{"formula": "Ba8Se5S2", "sg": "I4/mmm", "xc": "r2SCANh", "remark": "the crystal is unstable", "ΔE for loss of solid elemental Se [eV per Se atom]": 4.78}
{"formula": "MgAl2Se4", "sg": "R-3m", "xc": "r2SCAN+rVV10", "remark": "the crystal is unstable", "ΔE for loss of solid elemental Se [eV per Se atom]": 1.65}
{"formula": "Sr27Se20S6", "sg": "R-3m", "xc": "r2SCANh", "remark": "the crystal is unstable", "ΔE for loss of solid elemental Se [eV per Se atom]": 4.80}
{"formula": "ordered In0.5Al0.5Se", "sg": "C2/c", "xc": "r2SCAN+rVV10", "remark": "the crystal is unstable", "ΔE for loss of solid elemental Se [eV per Se atom]": 1.58}
{"formula": "β-indium(II) selenide", "xc": "r2SCAN+rVV10", "ΔE for loss of solid elemental Se [eV per Se atom]": 1.31}
{"formula": "ordered Mg0.5Hg0.5Se", "sg": "Pmn21", "xc": "r2SCAN+rVV10", "remark": "the crystal is unstable", "ΔE for loss of solid elemental Se [eV per Se atom]": 0.37}
{"formula": "Cd3TeSe2", "sg": "Imm2", "xc": "r2SCAN+rVV10", "ΔE for loss of solid elemental Se [eV per Se atom]": 1.43}
{"formula": "Ag2CdSiTe2Se2", "sg": "C2", "xc": "r2SCAN+rVV10", "remark": "the crystal is unstable", "ΔE for loss of solid elemental Se [eV per Se atom]": 0.51}
{"formula": "Cd6TeSe5", "sg": "P3m1", "xc": "r2SCAN+rVV10", "ΔE for loss of solid elemental Se [eV per Se atom]": 1.43}
{"formula": "LaSbSe", "sg": "C2/m", "xc": "r2SCAN+rVV10", "ΔE for loss of solid elemental Se [eV per Se atom]": 2.27}
{"formula": "NaAlHfSe4", "sg": "C2/m", "xc": "DFT-r2SCAN", "remark": "the crystal is unstable", "ΔE for loss of solid elemental Se [eV per Se atom]": 1.47}
{"formula": "AlGeSe", "sg": "P-3m1", "xc": "r2SCAN+rVV10", "remark": "the crystal is unstable", "ΔE for loss of solid elemental Se [eV per Se atom]": 1.73}
{"formula": "In2Se3 (indium sesquiselenide)", "sg": "P-3m1", "xc": "r2SCAN+rVV10", "remark": "the crystal is unstable", "ΔE for loss of solid elemental Se [eV per Se atom]": 0.65}